We ran transition-state theory on rev-vdW-DF2//r²SCAN+rVV10 on the reaction O-H* + Ti(C5Me5)(OMe)3 → O-Ti(OMe)3* + C5Me5H (first ligand exchange) on hydroxylated anatase TiO2(001), OH_t density = 4.7 nm⁻² (t = terminal) (1.28 nm² slab cell) (remark: r2SCAN+rVV10 missed its lab check on barriers; a barrierless path may exist; a lower path may exist) and found that its log10(k/s⁻¹) from the adsorbed state at 100 °C is -4.7, its log10(k/s⁻¹) from the adsorbed state at 200 °C is -0.9, its log10(k/s⁻¹) from the adsorbed state at 300 °C is 1.5 and its log10(k/s⁻¹) from the adsorbed state at 400 °C is 3.2.
We ran transition-state theory on rev-vdW-DF2//r²SCAN+rVV10 on the reaction La-O-H* + Ti(OMe)4 → La-O-Ti(OMe)3* + MeOH (next cycle's ligand exchange; following O-H* + LaCp3 → O-La(C5H5)2* + CpH and then O-La(C5H5)2* + H2O → O-La(C5H5)(OH)* + CpH and then O-La(C5H5)(OH)* + H2O → O-La(OH)2* + CpH; the grafted La is bonded to two O and two OH of the surface) on α-cristobalite SiO2(101) slab with 4.9 single Si–OH groups per square nanometer of surface (periodic cell with a 1.63 nm² cross section) (remark: r2SCAN+rVV10 missed its lab check on barriers; the products lie above the transition state; the starting surface has a lower form) and found that its log10(k/s⁻¹) from the adsorbed state at 100 °C is 4.7, its log10(k/s⁻¹) from the adsorbed state at 200 °C is 6.4, its log10(k/s⁻¹) from the adsorbed state at 300 °C is 7.5 and its log10(k/s⁻¹) from the adsorbed state at 400 °C is 8.2.
We ran transition-state theory on HSE06-D3(BJ)//r²SCAN+rVV10 on the etch step *OH + *OH → *O + H2O(g) (H2O forming from OH and a neighbouring OH; once the site has reacted with 2 HF) on bare monoclinic ZrO2(001) (1.07 nm² cell) (remark: not checked against measurements; the initial surface may have a lower form; the products lie above the transition state; the surface is metastable, as it has a lower form) and found that its common logarithm of the barrier-crossing rate coefficient in s⁻¹ at 25 °C is -4.9, its common logarithm of the barrier-crossing rate coefficient in s⁻¹ at 250 °C is 2.9 and its common logarithm of the barrier-crossing rate coefficient in s⁻¹ at 600 °C is 7.0.
We ran transition-state theory on rev-vdW-DF2//r²SCAN+rVV10 on the etch step (*Si)3Si(OH) + HF(g) + HF(g) → (*Si)3SiF + HF(g) + H2O(g) (HF replacing OH, with a second HF as the proton's relay) on OH-Si(111) (every atop Si site bearing one OH) (periodic slab with a lateral area of 1.15 nm²) (remark: r2SCAN+rVV10 missed its lab check on barriers; a higher saddle may lie on the way; the products lie above the transition state) and found that its log10(k/s⁻¹) for barrier crossing from the adsorbed state at 25 °C is -4.4, its log10(k/s⁻¹) for barrier crossing from the adsorbed state at 250 °C is 3.0 and its log10(k/s⁻¹) for barrier crossing from the adsorbed state at 600 °C is 6.9.
We ran transition-state theory on HSE06-D3(BJ)//r²SCAN+rVV10 on the etch step (*Si)GeCl3 + Cl(g) → *Si• + GeCl4(g) (Cl• breaking the last Ge-Si back bond, from the Ge side; once the site has reacted with 2 Cl2) on Cl-terminated Si0.5Ge0.5(100)-(2×1) surface with one Cl per dimer atom (initial bond lengths at one Ge site: Ge–Cl 2.17, 2.18, 2.19 Å, Ge–Si 2.53 Å, cell area 1.22 nm²) (remark: this method missed its lab check on barriers; a lower path may exist; includes the strain of a crowded layer; one random arrangement of the alloy; semilocal DFT tends to lower or remove radicals' barriers) and found that its log10(k/s⁻¹) from the adsorbed state at 25 °C is 2.8, its log10(k/s⁻¹) from the adsorbed state at 250 °C is 6.9 and its log10(k/s⁻¹) from the adsorbed state at 600 °C is 9.1.
We ran transition-state theory on ωB97M-V//r²SCAN+rVV10 with a CCSD(T) cluster correction on the reaction Ge-H* + BCl3 → Ge-Cl* + BHCl2 (ligand's swap with surface hydrogen) on H-terminated Ge(100)-(2×1) with one H per dimer atom (1.28 nm² slab cell) (remark: not checked against measurements) and found that its log10(k/s⁻¹) from the adsorbed state at 300 °C is 7.7 and its log10(k/s⁻¹) from the adsorbed state at 400 °C is 8.4.
When the reaction ZrCp(NMe2)3 → Zr(C5H5)(NMe2)2* + NMe2* (dissociative adsorption) on bare TiN(100) (1.16 nm² cell) is calculated with transition-state theory on rev-vdW-DF2//r²SCAN+rVV10 (remark: r2SCAN+rVV10 missed its lab check on barriers; a structure isn't fully relaxed; crowded by its periodic images; its electronic state is in doubt), the log10(k/s⁻¹) from the adsorbed state at 100 °C is 2.1, the log10(k/s⁻¹) from the adsorbed state at 200 °C is 4.4, the log10(k/s⁻¹) from the adsorbed state at 300 °C is 5.9 and the log10(k/s⁻¹) from the adsorbed state at 400 °C is 6.9.
When the reaction PH2C(CH3)3(g) → PHC(CH3)3* + H* (dissociative adsorption) at the two atoms of one dimer (bare As and bare As) on β phase of the c(4×4) reconstruction of clean AlAs(001) (dimer in the middle of its block, 1.28 nm² surface cell) is calculated with transition-state theory on rev-vdW-DF2//r²SCAN+rVV10 (remark: r2SCAN+rVV10 missed its lab check on barriers), the log10(k/s⁻¹) from the adsorbed state at 400 °C is 0.4, the log10(k/s⁻¹) from the adsorbed state at 550 °C is 2.7 and the log10(k/s⁻¹) from the adsorbed state at 700 °C is 4.3.
When the reaction Mg(C5H5)2(g) → MgC5H5* + C5H5* (dissociative adsorption; MgC5H5 goes to the N atom and C5H5 to the Ga atom) at two top atoms that face each other across a trough (bare Ga and bare N) on clean GaN(10-10) (1.32 nm² cell) is calculated with transition-state theory on r²SCAN+rVV10 (remark: this method missed its lab check on barriers; a higher saddle may lie on the way; a lower path may exist; crowded by its periodic images; the saddle covers only a later part of the step), the log10(k/s⁻¹) from the start of the reaction path at 700 °C is 10.8, the log10(k/s⁻¹) from the start of the reaction path at 900 °C is 11.2 and the log10(k/s⁻¹) from the start of the reaction path at 1100 °C is 11.4.
We ran transition-state theory on RPBE//r²SCAN+rVV10 on the reaction Ga(CH3)2* + H* → GaCH3* + CH4(g) (elimination from an adsorbed fragment; the group's CH3 leaves with the other site's H) at two bonded surface atoms (In-H and N-Ga(CH3)2) on otherwise clean InN(10-10) surface (1.61 nm² slab cell) (remark: not checked against measurements; a carrier lies partly on the slab's underside; the surface rearranged as it relaxed) and found that its lg(k/s⁻¹) at 400 °C is 1.0, its lg(k/s⁻¹) at 550 °C is 3.2 and its lg(k/s⁻¹) at 700 °C is 4.7.
When the reaction OH* + H2O2 → OOH* + H2O (surface group's replacement) on hydroxylated hexagonal La2O3(0001) with a surface OH concentration of 10.0 × 10¹⁴ cm⁻² (1.20 nm² slab cell) is calculated with transition-state theory on rev-vdW-DF2//r²SCAN+rVV10 (remark: not checked against measurements; a higher saddle may lie on the way; the barrier may be largely the molecule's release from another site; the product isn't quite the equation's; the products lie above the transition state), the log10(k/s⁻¹) from the adsorbed state at 100 °C is 7.9, the log10(k/s⁻¹) from the adsorbed state at 200 °C is 9.0, the log10(k/s⁻¹) from the adsorbed state at 300 °C is 9.7 and the log10(k/s⁻¹) from the adsorbed state at 400 °C is 10.2.
We ran transition-state theory on rev-vdW-DF2//r²SCAN+rVV10 on the reaction N-H* + AlH3(NMe3) → N-AlH2(NMe3)* + H2 (first ligand exchange) on β-phase Si3N4(0001) at coverages of 6.0 NH2 nm⁻² and 6.0 NH nm⁻² (periodic cell with a 1.50 nm² cross section) (remark: r2SCAN+rVV10 missed its lab check on barriers) and found that its log10(k/s⁻¹) from the adsorbed state at 100 °C is -0.1, its log10(k/s⁻¹) from the adsorbed state at 200 °C is 2.6, its log10(k/s⁻¹) from the adsorbed state at 300 °C is 4.4 and its log10(k/s⁻¹) from the adsorbed state at 400 °C is 5.7.